First-principles data

| formula | space group | theory | density of electronic states g(E) within roughly 0.2 eV on either side of the Fermi level [states/eV per atom] |
|---|---|---|---|
| TaW2Mo2 | Fmm2, #42 | r²SCAN+rVV10 | 0.428 |